DFT results

When Zr$_{3}$TiW$_{2}$Si$_{4}$ (Amm2) is calculated with r2SCAN meta-GGA, the bulk modulus B$_{0}$ is 182 GPa.
We ran MACE-MPA-0+D3(BJ) (machine-learned potential) on ordered Mg$_{0.25}$Zn$_{0.75}$O (010) (P2$_{1}$/m) (6.0-Å-thick slab) and found that its surface formation energy is 1.95 J/m^2.
When neutral Ag on the Sr site in BaSrAgSb (F$\bar{4}$3m) (32 atoms per supercell, pure elements as reference) is calculated with r2SCAN meta-GGA, the defect formation energy is 2.42 eV.
When K$_{4}$In$_{4}$AsP$_{3}$ (P1) is calculated with r2SCAN meta-GGA, the KInP–KInAs mixing energy (C2/m endmembers as reference) is 1.188 meV per atom.
When VPd$_{2}$NiGe$_{2}$ (001) (P2$_{1}$/m) (7.2-Å-thick slab) is calculated with GGA-PBEsol, the total magnetic moment per atom is 0.29 μB per atom.
We ran TASK on a neutral Cl vacancy in a sheet of CuC4N2H4Cl2 (26-atom cell) (remark: doubtful) and found that its ionisation energy is 3.81 eV.
We ran mTASK on a P substitutional on O (5-fold site) in LaO$_{2}$ (C2/m) (1 in every 36 substituted) and found that its total magnetic moment per cell is 1 μB and its maximum local spin moment is 0.309 μB.
We ran r2SCAN+rVV10 on Rh$_{4}$Ag$_{5}$ (I4/mmm) and found that its computed VBM–CBM gap is 0.00 eV.